First-principles data

Crystal  System  Method  Remark  Distance of the departing nitrogen atom from the attacked boron atom [Å]  d(B–O) between the attacked atom and the O from the molecule [Å]  d(O_molecule–H_transferred) [Å]  N(leaving)–H(transferred) distance [Å]
non-crystalline SiBCN with 8 atom % H (represented by Si28B24N54C8H10)  reaction B-N + H2O → B-OH + H-N of one molecule with one B-N bond, at one 1.45 Å bond picked for a low transition state, with the attacked B bonded to 3 N, and the leaving N to 1 H and 2 B at angles of 104° and 118° to the bond, with the molecule beside it, before it reacts  r2SCAN+rVV10  the glass is a bond-switching model; other bonds change too  1.45  2.70  1.00  2.16